Within r²SCAN+U, Mg3Ni3MnO8 in C2/m is found to have a density of 4.93 g/cm³ and an energy above competing phases of 0 meV/atom. Within r2SCAN meta-GGA, Na₃SbO₄ in P2/c, monoclinic is found to have a density of 4.37 g/cm³, an energy above competing phases of -96 meV/atom and a cohesive energy of 3.96 eV/atom. In3AsP2 in Cc was studied in r²SCAN+rVV10, where its density equals 5.06 g/cm³, its energy above competing phases equals 2 meV/atom and its cohesive energy equals 3.37 eV/atom. Within r2SCAN meta-GGA, MgGeF₆ in R3̄, rhombohedral is found to have a density of 3.68 g/cm³, an energy above competing phases of -120 meV/atom and a cohesive energy of 4.50 eV/atom.